First-principles data

- ScOBr in Pmmn: r2SCAN+D4 min. optical phonon freq. (Γ point) 46 1/cm, highest Γ-point phonon frequency including LO–TO splitting 636 1/cm, minimum principal static dielectric constant εs,min 4.78
- Ga3IrSeS2 in Cm: r2SCAN+rVV10 min. optical phonon freq. (Γ point) 106 1/cm, highest Γ-point phonon frequency including LO–TO splitting 380 1/cm